the study of a defect in DD-RSH-CAM (with r²SCAN's lattice and size correction) predicts that an interstitial hydrogen atom (H_i) in Ag2GeO3 in P212121 has a ΔE_form(H_i, q = +1, EF = E_VBM) from DD-RSH-CAM with a H2(g) reservoir of -1.79 eV.